With PBEsol, we obtain for the Zn3SSe2(11-20) surface (P3m1) (8.0 Å film) a conduction band minimum below the vacuum level of 3.89 eV.
Calculations on a neutral native Cd interstitial in ZnCd3S4 (P-43m) (32-atom cell, from the pure elements) with MACE-MPA-0 (machine-learned potential) yield a formation energy of 2.38 eV.